DFT results

AlCoTi (P6₃/mmc, no. 194) by vdW-DF2 -> density of states within about 0.4 eV of the Fermi level 0.394 states/eV per atom
B2 RuV (Pm3̄m, no. 221), calcium substitutional on vanadium, 25% Ca by DFT (LDA) -> density of states within about 0.4 eV of the Fermi level 0.969 states/eV per atom
GaB₄P₅ (R3m, no. 160), aluminum substitutional on gallium, 1 in 4 by r²SCAN+SOC -> density of states within about 0.4 eV of the Fermi level 0.066 states/eV per atom
Sc5Ir6Sn (C2/m), Nb substituting for Sc (site 2 of 3), 1 in 10 by DFT (r2SCAN) -> density of states within about 0.4 eV of the Fermi level 0.291 states/eV per atom
Y₅Sb₃ (P6₃/mcm, no. 193), lanthanum substitutional on yttrium (15-fold site), 1 in 20 by DFT-PBEsol -> density of states within about 0.4 eV of the Fermi level 0.795 states/eV per atom
ZrS (P4/nmm, no. 129) by r²SCAN+D3(BJ)-ATM -> density of states within about 0.4 eV of the Fermi level 0.569 states/eV per atom
YZr4O9 (P1) by DFT-PBEsol -> density of states within about 0.4 eV of the Fermi level 0.294 states/eV per atom
RuCo3Si8 (Fmmm), neutral Co vacancy (site 1 of 2), 24-atom cell by hybrid DFT (HSE06) -> density of states within about 0.4 eV of the Fermi level 0.283 states/eV per atom
Co₃Rh₃MoTa (P6̄m2, no. 187), neutral hydrogen interstitial, 24-atom cell by DFT-PBEsol (remark: doubtful: the result may have an error that comes from the set-up or the analysis) -> density of states within about 0.4 eV of the Fermi level 0.805 states/eV per atom
Ir₅Sc₆Mg (C2/m, no. 12), manganese substitutional on iridium (site 1 of 3), 1 in 10 by BEEF-vdW -> density of states within about 0.4 eV of the Fermi level 0.557 states/eV per atom
cubic perovskite MoBaO₃, selenium substitutional on molybdenum, 12.5% Se by DFT (r2SCAN) -> density of states within about 0.4 eV of the Fermi level 0.365 states/eV per atom
LaPd2Ga (R-3m), In substituting for Ga, 1 in 8 by BEEF-vdW -> density of states within about 0.4 eV of the Fermi level 0.590 states/eV per atom